Computed values

Co6Pd in C2/m, (100) slab, 12.6 Å thick
functional: MACE-MPA-0 (machine-learned potential)
surface energy: 2.22 J/m2

ordered Sc0.5Ga0.5N in Pmn2_1
functional: PBEsol
calculated Eg (direct): 2.990 eV

TiCl4 (titanium tetrachloride) in P2/c
functional: vdW-DF-cx
me*: 3.82 m0

NaLiCO3 in C2/m
functional: PBEsol
crystallographic density Dx: 2.312 g/cc
mean NN distance: 1.584 angstrom
lattice constant a: 8.424 angstrom
lattice parameter b: 5.446 angstrom
angle between the a and c axes of the conventional cell: 107.8 deg
average bond length from Na to its 6 closest atoms: 2.334 angstrom

PdTa2S4Se2 in C2/m, sheet, 2 layers
functional: PBE+D3(BJ)
mean NN distance: 2.440 angstrom
thickness d from the bottommost to the topmost atom: 9.477 angstrom
average spacing between adjacent layers: 5.842 angstrom

In2CO in R3m, (11-20) slab, 9.2 Å thick
functional: PBE
mean NN distance: 2.161 angstrom
slab thickness between the outermost nuclei: 7.929 angstrom
min. internuclear distance: 2.097 angstrom

NbSnSe2S2 in P2/m
functional: PBE+D3(BJ)
formation energy per atom: -0.64 eV/atom

TiMo4 in I4/m, (110) slab, 10.0 Å thick
functional: PBE
electronic DOS in a window of about ±0.2 eV centered on the Fermi energy: 0.981 states/eV per atom

Mg2SnS3 in P-3m1
functional: HSE06@PBE
calculated Eg (direct): 2.106 eV

CdZn5O6 in P3m1, Mg substituting for Zn (site 3 of 5), with 5% magnesium
functional: LDA
lattice constant a: 3.224 angstrom
unit cell dimension c: 15.91 angstrom
mean dopant–neighbour distance over the 4 closest atoms: 1.954 angstrom
volume change per atom: 0.050 %

TiMoCN in P3m1, F substituting for C (site 2 of 2), 1 of 8 replaced
functional: r²SCAN
ΔE_sub: -2.71 eV

GaAl2 in C2/m, (001) slab, 14.1 Å thick
functional: PBE
work function φ: 4.06 eV